First-principles data

Compound	Space group	Method	Remark	Energy of mixing from LiF and LiCl in the Fm-3m structure [meV/atom]
Li4Cl3F	Pm-3m, #221	DFT-PBEsol	doubtful: the cell and its end members may not have kept one structure	107.8